First-principles data

crystal; space group; case; method; result
niobium disulfide; R3m; nanosheet, 2 layers thick; vdW-DF2; average DOS within approximately ±0.2 eV of the Fermi level 0.780 states/eV per atom
Co2 La1 P1 Si1; I4mm; -; DFT-r2SCAN; "average DOS within approximately ±0.2 eV of the Fermi level 0.500 states/eV per atom; spin polarization P close to the Fermi level -0.34 %; Hill-averaged shear modulus G_H 78.05 GPa; VRH-averaged elastic modulus E 189.9 GPa; elastic tensor component C11 256.6 GPa; elastic tensor component C12 52.47 GPa"